Computed values

DFT-r2SCAN predicts that Heusler Pd2TiSn (Fm-3m) has a total magnetic moment per atom of 0.00 μ_B/atom.